DFT-r2SCAN run on HgZn3S3Te [P3m1] finished: formation enthalpy = -0.63 eV/atom
MACE-MPA-0 (machine-learned potential) run on B1 C1 La4 Pd2 Zn2 [I4/mmm] finished: formation enthalpy = -0.30 eV/atom